Calculated properties

[DD-r2SCAN] rutile GeO2 (space group P42/mnm), Hg_Ge, net spin 1 μB at charge -1 and 0 μB at charge -2 (remark: such barriers missed their lab check, and real ones can be far lower): classical barrier to electron trapping by the defect in charge state -1, from configuration-coordinate curves = 0.24 eV, electron capture barrier from Marcus theory (initial charge state -1) = 0.30 eV, Marcus hole-capture barrier, q = -2 = 0.95 eV
[PBEsol on r2SCAN+rVV10 geometries] ferroelectric o-phase (Pca21) Hf0.5Zr0.5O2 (001) layer between two grounded N-terminated TiN (111) contacts, 8 cation planes thick, ordered alloy, rock-salt TiN strained to fit the film, abrupt single-domain model, polarization counted from cubic fluorite (remark: the same calculation in HSE06 missed its lab check; an electrode reconstructed): n-type Schottky barrier with polarisation pointing away from the interface = 2.41 eV, EC − EF at the interface that the polarisation points towards = 3.85 eV, p-type Schottky barrier with polarisation pointing away from the interface = 1.67 eV, p-type Schottky barrier with polarisation pointing towards the interface = 0.23 eV
[rev-vdW-DF2] cyclo[C(CF3)CHC(CF3)OSiHO]_ads → cyclo[C(CF3)CHC(CF3)OSiO]_ads + H_ads at the copper (111) surface: Si-H bond length in the transition state (breaking bond) = 2.08 Å, magnitude of the imaginary frequency at the transition state in the rigid-slab approximation = 508 cm^-1, net Bader charge of the adsorbate at the transition state = -0.13 e, zero-point vibrational energy correction to the forward reaction barrier = -0.10 eV
[B3LYP-D4/C-PCM with no outer waters] aqueous [GeOCl(OH)]²⁻, trigonal pyramidal, singlet: d(Ge–Cl) = 2.840 Å, d(Ge–O_oxo) = 1.750 Å, Ge–OH distance = 1.942 Å
[harmonic transition-state theory on optB88-vdW//rev-vdW-DF2] reaction of Al(CH3CH(CH2)CH3)3F* with RuF4* to give Al(CH3CH(CH2)CH3)2F* and Ru(CH3CH(CH2)CH3)F4* on the Al/Ru-terminated (110) surface of RuAl (remark: the same calculation in rev-vdW-DF2 missed its lab check on barriers; the barrier may be too low, as DFT didn't follow the whole path): log₁₀(k1/s⁻¹), forward step, per site with θ = 1 for each adsorbed reactant, T = 200 °C = 3.2, log₁₀(k1/s⁻¹), forward step, per site with θ = 1 for each adsorbed reactant, T = 300 °C = 5.0, log₁₀(k1/s⁻¹), forward step, per site with θ = 1 for each adsorbed reactant, T = 400 °C = 6.3, log10 of the backward rate constant in site⁻¹ s⁻¹ at 300 °C and unit coverages = 0.7
[r2SCAN+rVV10] β-Si3N4(0001) with 6.0 F and 6.0 NH per nm², etch step (*N)2SiF2 + HF(g) + NH3(g) → (*N)SiF3 + *NH + NH3(g) (HF breaking the Si-N back bond, with NH3 as the proton's relay; once the site has reacted with 1 HF; the site also has a dative bond to *NH2), 1.50 nm² cell: out-of-plane dipole change per cell at the transition state (relative to the surface before reaction, positive outwards) = -0.35 e Å
[transition-state theory on RPBE with r2SCAN+rVV10's prefactor] a single Co adatom on Al(110) (remark: the same calculation in r2SCAN+rVV10 missed its lab check on barriers; the adatom is metastable, as it's lower once it enters or rearranges the surface; the prefactor is assumed, and may be tenfold off): k_hop,2 per path, second-easiest direction (T = 25 °C) = 2.1e-12 s⁻¹, k_hop,2 per path, second-easiest direction (T = 100 °C) = 1.8e-07 s⁻¹, k_hop,2 per path, second-easiest direction (T = 250 °C) = 0.071 s⁻¹, k_hop,2 per path, second-easiest direction (T = 400 °C) = 91 s⁻¹
[PBEsol on HSE06 geometries] antiferrodistortive SrTiO3, Tc_Ti, charge +1, spin 1, about C1 symmetry, nucleus: O with 1 Tc at 1.93 Å, 1 Ti at 2.04 Å and 2 Sr at 2.69 Å, 1.93 Å from the atom with the most spin (remark: some of the distortion may be the host's own): Fermi contact hyperfine coupling a_iso of ¹⁷O = 0.41 MHz, A_dip(¹⁷O) (A∥ = A_iso + 2A_dip) = -5.60 MHz, ¹⁷O CQ = -1.83 MHz, spin density integrated over the atom's Voronoi cell = 0.067 electrons
[optB86b-vdW] bilayer of GaSe-type GaInSe2 (Se-In-Ga-Se from the bottom) on SnSe2 in AbC AbbA stacking, sites lettered from the bottom, anions in capitals, strained to a common lattice (remark: not checked against measurements): electrostatic potential difference (vacuum above minus vacuum below) = 313.5 mV, interlayer C-mode frequency (rigid-layer approximation) = 15.3 cm^-1, ω_LBM (rigid layers) = 24.7 cm^-1
[LAK on r2SCAN geometries] amorphous Ga-Zn-O with Ga:Zn = 2:1, O atom (bonded to 2 Ga and 1 Zn; 3.24 Å from the defect) at an O vacancy with one H 2.6 Å away (charge -1; as H on metal; the missing O was bonded to 3 Ga; the metals nearest to the vacant site are Ga at 1.4 Å, Ga at 1.6 Å, Ga at 2.2 Å, Ga at 3.4 Å and Zn at 3.4 Å) (remark: such values missed their lab check; a learned potential made the glass; metals trap two of the electrons): ¹⁷O quadrupole coupling constant (C_Q) = 5.21 MHz
[r2SCAN+rVV10] α-cristobalite SiO2(101) with 4.9 single silanols per nm², C atom (in C8H19HfN2O2; bonded to 3 H and C; C-C 1.53 Å; one of 2 alike) of the adsorbed product of the step O-Hf(NEtMe)3* + AcOH → O-Hf(NEtMe)2(OAc)* + HNEtMe (earlier: Hf(NEtMe)4 binds at O-H and loses NEtMe as HNEtMe), coverage 0.61 per nm² (remark: the product may have lower forms): length of the C–H bond = 1.09 Å, z − z(top heavy atom of the adsorbate-free surface) = 1.8 Å
[r2SCAN on HSE06 geometries] wurtzite GaN (space group P63mc), Fe on Ga's site next to Sn on Ga's site, charge 0, spin 2, about Cs symmetry, nucleus: N with 2 Ga at 1.92 Å, 1 Sn at 2.00 Å and 1 Fe at 2.10 Å, 2.1 Å from the atom with the most spin: ¹⁴N quadrupole coupling constant e²qQ/h = -1.57 MHz, spin density integrated over the atom's Voronoi cell = 0.060 electrons
[HSE06 ΔSCF on r2SCAN geometries] amorphous In-Ga-Zn oxide (In:Ga:Zn = 5:1:3), O atom (of a hydroxyl; neighbours Zn at 2.09 Å (which has 5 O), In at 2.13 Å (5 O), In at 2.49 Å (5 O); H at 1.002 Å; 1.0 Å from the defect) at interstitial H (charge -1; as a hydroxyl; nearest metals Zn at 2.3 Å, Zn at 2.4 Å, In at 2.5 Å, Zn at 2.7 Å and Ga at 2.8 Å) (remark: a learned potential made the glass; the structure isn't a minimum in HSE06; it may ionize in a larger cell; metals trap two of the electrons, and in HSE06 such forms are almost never as stable as charge +1; includes a lasting rearrangement of the glass; without the cell's charged background, about 0.2 eV higher per unit of positive charge): core-electron binding energy shift ΔCEBE of O 1s from the O mean in the defect-free film = 1.22 eV
[HSE06 ΔSCF on r2SCAN geometries] diamond-cubic Ge (space group Fd-3m), Bi on Ge's site next to S on Ge's site, at the measured lattice, charge -1, atom: Bi with 4 Ge at 2.71 to 3.17 Å and 1 S at 3.19 Å, part of the defect (remark: such values missed their lab check, which had only other elements; one k-point can split like atoms by about 0.3 eV; the frozen core may make Bi's shifts too large): Bi 4f core-level binding energy shift relative to substitutional Bi on the Ge site in charge state +1 = -0.97 eV
[PBEsol ΔSCF on r2SCAN+rVV10 geometries] bare monoclinic-phase HfO2 (-111) substrate, surface O atom (bonded to H and 2 Hf; 0.1 Å above the adsorbate-free surface's top heavy atom) beside reacted CF3COOH (split into C2F3O2 (on Hf) and H (on O)), coverage 0.76 per nm² (remark: its lab check passed, but had no case like this; other products may be lower): BE(O 1s) relative to E_vac of the surface prior to adsorption (single-line experimental calibration) = 537.17 eV, O 1s BE shift from the substrate signal = 1.52 eV
[PW6B95-D3(BJ)//ωB97X-D3(BJ)] gas-phase reaction Hf(N(CH3)2)3Cp + cyclo[NHSiH2NHSiH2] → Hf(NHSiH2NHSiH2N(CH3)2)(N(CH3)2)2Cp, second reactant: a molecular model of a silazane ring of two Si; surface modeled: silicon nitride (remark: not checked against measurements; a structure keeps a stray imaginary mode): ΔHr(T = 298 K) = -123.2 kJ/mol
[HSE06 on r2SCAN geometries] non-crystalline InGaZnO4 formed by cooling at 3 kelvin per picosecond, O atom (bonded to 2 In and 1 Ga; to 3 In and 1 Ga without the defect; 3.73 Å from the defect) at interstitial H (charge -1; as a hydroxyl; nearest metals Zn at 2.5 Å, In at 2.5 Å, Zn at 2.5 Å, In at 2.6 Å and Zn at 2.6 Å) (remark: such values missed their lab check; a learned potential made the glass; it may ionize in a larger cell; metals trap two of the electrons, and in HSE06 such forms are almost never as stable as charge +1; includes a lasting rearrangement of the glass): ¹⁷O quadrupole coupling constant (C_Q) = 4.09 MHz
[LDA + Kubo-Greenwood on PBEsol geometries] Ta48N12O40 as a non-crystalline solid, melt-quenched, atoms at rest (remark: the same calculation in r2SCAN missed its lab check on glasses; the true value may be far higher, owing to localization; not fully relaxed; a learned potential made the glass): residual electrical resistivity ρ_res = 534 micro-ohm cm
[r²SCAN] amorphous oxide with a metal composition of In:Ga:Zn = 2:3:1, Ga atom (bonded to 4 O; 3.49 Å from the defect) at interstitial H (charge -1; as a hydroxyl; nearest metals Ga at 2.3 Å, Zn at 2.5 Å, In at 2.6 Å, Ga at 3.1 Å and In at 3.1 Å) (remark: not checked against measurements; a learned potential made the glass; metals trap two of the electrons, and in HSE06 such forms are almost never as stable as charge +1; includes a lasting rearrangement of the glass; without the cell's charged background, about 0.2 eV higher per unit of positive charge; with the core hole its sign may differ): ΔEB(Ga 1s, initial state) with respect to the pristine-film Ga average = -0.05 eV, defect-induced initial-state shift in the Ga 1s binding energy of the same atom = -0.42 eV
[HSE06] tellurobismuthite (Bi2Te3), Fe_Bi, with the pure elements as reservoirs (remark: a hybrid suits this metal reservoir poorly; not checked against measurements): formation energy (EF = Eg/2) = -0.01 eV, q minimizing the formation energy E_f(q) at EF = Eg/2 above the VBM = -1 e, formation energy at the VBM for charge state -1 = 0.42 eV
[rev-vdW-DF2] a single Ni adatom on diamond(111), with one H on each top C atom (remark: the same calculation in r2SCAN+rVV10 missed its lab check on metal adatoms; it has partly or wholly broken a bond of the surface; the program warned about an electronic state): adsorption energy relative to the free atom (negative = bound) = -1.171 eV
[HSE06] an N dangling bond (backed by two Si) with Se in place of the N near the interface of Si2N2O on Si(001), 0.4 Å into the amorphous Si2N2O from interface 1 (remark: one site in one model): total spin magnetic moment (q = +1) = 1 μ_B, shortest interatomic distance from the Se atom to a bonded neighbour, Si, charge state +1 = 2.224 Å, partial charge of the selenium atom from intrinsic atomic orbitals, charge state +1 = -0.11 e, largest atomic Hirshfeld spin population, on Se, charge state +1 = 0.24 μ_B
[HISS] hexagonal La2O3 (space group P-3m1), Ti on La's site, net spin 1 μB at charge +2 and 0 μB at charge +1 (remark: such values missed their lab check): photoluminescence linewidth at 0 K for recombination of a conduction-band electron with the defect in charge state +2 = 0.48 eV
[r²SCAN] trigonal Ni2Al3 (space group P-3m1), Pt_Ni (remark: not checked against measurements): heat of solution of platinum (references: bulk Pt and bulk Ni) = -0.90 eV
[transition-state theory on r2SCAN+rVV10] borosilicate glass with four B to 15 Si (modelled as Si30B8O72), one N2 molecule (remark: not checked against measurements; the glass is a bond-switching model; uncertain by an order of magnitude or more; a real film may be far more permeable): log10 of the permeability coefficient in mol/(m·s·Pa) at infinite dilution and 200 °C, median over 5 simulation cells = -22.6, log10 of the permeability coefficient in mol/(m·s·Pa) at infinite dilution and 400 °C, median over 5 simulation cells = -20.1, log10 of the permeability coefficient in mol/(m·s·Pa) at infinite dilution and 900 °C, median over 5 simulation cells = -17.5
[r2SCAN+rVV10] wurtzite ZnO alloyed with Cd at 25% of the cation sites, (0001) film at 0% biaxial strain, one quasi-random Zn36Cd12O48 cell: Q_Bader(Zn), mean = 1.29 e, Q_Bader(Cd), mean = 1.21 e, Q_Bader(O), mean = -1.27 e
[HSE06 on r2SCAN geometries] BP (F-43m) with Sn on 6.25% of the B sites (2.7×10²¹ cm⁻³), periodic array of neutral dopants, at the undoped r2SCAN lattice, no spin-orbit coupling (remark: not checked against measurements): doped-to-undoped band velocity ratio at the Fermi surface, corrected for supercell band folding = 1.01, retained spectral weight (unfolded band, Fermi surface) = 82 %, contribution of tin orbitals to the band on the Fermi surface (FS) = 9.9 %, site-projected band weight at the Fermi surface (replaced atom, before doping) = 2.4 %
[HSE06 on r2SCAN+rVV10 geometries] Al-doped m-Hf0.5Zr0.5O2 (P21/c), 12.5 cat% Al, with 3.12% compensating O vacancies, clamped to the polar phase's (111) plane at 0% biaxial strain, in its own lowest orientation, one quasi-random Hf14Zr14Al4O62 cell (remark: not checked against measurements; the polar phase is strongly distorted; a more distorted form of the stress-free polar phase is lower; the monoclinic phase is strongly distorted): energy above the polar Pca2_1 film = -28.9 meV per formula unit
[PBEsol] cubic Nb (space group Im-3m), Rh_Nb (remark: this method makes the host too soft in shear; a doubtful electronic state; this method missed its lab check): change in defect formation energy at -1.5% volumetric strain under hydrostatic deformation = -88 meV, change in defect formation energy at +1.5% volumetric strain under hydrostatic deformation = 87 meV, change in defect formation energy at -2% biaxial strain in the (110) plane = -51 meV, change in defect formation energy at +2% biaxial strain in the (110) plane = 77 meV, change in defect formation energy at -1% strain under uniaxial stress along [100] = -19 meV, change in defect formation energy at +1% strain under uniaxial stress along [100] = 17 meV
[CCSD(T)//ωB97X-D3(BJ)] the gas-phase dissociation AlMe2(dmp) → AlMe(dmp) + CH3, dmp: 3-dimethylaminopropyl (remark: not checked against measurements): bond dissociation energy (BDE) at 0 K = 3.65 eV
[RPBE] isolated Zn adatom at a close-packed step edge of Ir(100) (remark: the same calculation in r2SCAN+rVV10 missed its lab check on metal adatoms): adatom adsorption energy at the lower step edge, referenced to the isolated atom (negative if bound) = -2.130 eV
[r²SCAN] GaN:Cl (P6_3mc, N_Cl = 6.1×10²⁰ cm⁻³, substitutional on 1.39% of the N sublattice), periodic array of neutral dopants, at the undoped r2SCAN lattice (remark: the same calculation in HSE06 missed its lab check): relative change in optical effective mass due to spin-orbit coupling for the undoped host with rigid bands at the same electron density = 0.0 %